PBE+D3(BJ) gives a sheet of InSe an EA of 4.37 eV.
DFT-r2SCAN gives ordered Ga0.5Al0.5P [P-4m2] a CBM effective mass of 0.49 m_e.
MACE-MPA-0 (machine-learned potential) gives BaSrZrSnO6 [Pmm2] (2 + 2 superlattice) a volume of 14.7 Å³/atom.
HSEsol predicts that a freestanding sheet of Bi2SeTe2 has a calculated band gap of 1.50 eV.